Simulation summary

## initially clean W(110) with 4.7 F atoms added per nm², recoil ejection of WF from the surface, WF incl. shared ligands, outward surface-normal kick, 10 W-W, 1 W-F, 1 F-W surface bonds, W 1.52 Å below the top atom, 0.85 nm² cell, 0 K
r²SCAN molecular dynamics results
remark: not checked against measurements
estimated outward kinetic energy of the ejected WF after a recoil of 11.75 eV: 0.20 eV
estimated outward kinetic energy of the ejected WF after a recoil of 12.4 eV: 0.82 eV
estimated outward kinetic energy of the ejected WF after a recoil of 14.09 eV: 2.51 eV